Simulation summary

* Al2Sc (#227), Sc monovacancy next to the C interstitial, in a hole beside the vacant site: r2SCAN meta-GGA (remark: not checked against measurements) formation energy relative to that of another arrangement of the same pair -0.06 eV, formation energy relative to the most stable C site in the extreme Al-rich limit, where a native defect has zero formation energy 0.90 eV, formation energy relative to the most stable C site in the extreme Sc-rich limit, where a native defect has zero formation energy 3.02 eV, formation energy relative to the most stable C site, at the midpoint of the chemical potential range 1.96 eV